## L12 TaCo₃, Ga substituting for Ta (GaTa), 1 out of 8
MACE-MPA-0 (machine-learned potential) results
ΔE_sub: 0.88 eV

## Rh-Zn compound RhZn₇ (space group Fm3̄m), Pt substituting for Rh (PtRh), 1 out of 4
HSE06 results
ΔE_sub: -0.05 eV

## NiTa₂O₆ (nickel tantalum oxide) (space group P4₂/mnm), vanadium substituting for Ta, 1 out of 8
r2SCAN results
ΔE_sub: 2.52 eV

## Pb1 S1 Se1 Sn1 (space group Cm), As substituting for Se (AsSe) (next to 2 Pb and 3 Sn), 1 out of 6
LDA results
ΔE_sub: 1.39 eV

## LiC₂HO₂ (space group P1̄), Ge substituting for C (GeC) (next to 1 H), 1 out of 12
PBEsol results
ΔE_sub: 2.22 eV

## Ge7 S2 Se2 Te3 (space group Cm), Sb substituting for Ge (SbGe) (site 6 of 7), 1 out of 28
r2SCAN results
ΔE_sub: 0.80 eV

## LaYO3 (space group P-6m2), Sr substituting for La, 1 in 6
HSE06 results
remark: doubtful: it includes the strain energy of another functional's geometry
ΔE_sub: 4.36 eV

## Co-Ag-Cu compound Co₂AgCu (space group I4/mmm), Pd substituting for Cu (PdCu), 1 out of 9
BEEF-vdW results
remark: doubtful: it includes the strain energy of another functional's geometry
ΔE_sub: -0.22 eV

## Co3Si (space group P63/mmc), Cu substituting for Co, 1 in 18
PET-OMat-S (machine-learned potential) results
ΔE_sub: 0.37 eV

## ordered Ga₀.₈₇₅Al₀.₁₂₅Te₀.₅Se₀.₅ (space group P3m1), Si substituting for Ga (SiGa) (site 5 of 7), 1 out of 21
rVV10 results
ΔE_sub: 1.27 eV

## Cu3NbS3Se (space group R3m), Mg substituting for Cu, 1 in 12
PET-OMat-S (machine-learned potential) results
ΔE_sub: -0.86 eV

## NbGe2 (space group P3212), V substituting for Nb, 1 in 9
PBEsol results
ΔE_sub: 0.68 eV

## α-cristobalite GeO₂, P substituting for Ge (PGe), 1 out of 8
r2SCAN results
remark: doubtful
ΔE_sub: 0.19 eV

## Ba₂AgO₃ (barium silver oxide) (space group Immm), Sb substituting for Ag (SbAg), 1 out of 5
MACE-MPA-0 (machine-learned potential) results
ΔE_sub: -2.23 eV

## Fe1 P1 Se1 (space group P2₁/c), Pb substituting for P (PbP), 1 out of 12
SOGGA results
remark: doubtful: it includes the strain energy of another functional's geometry
ΔE_sub: 2.76 eV

## Cu1 O1 S1 Sc1 (space group R3̄m), Cl substituting for O (ClO), 1 out of 8
r2SCAN+D3(BJ)-ATM results
ΔE_sub: 4.54 eV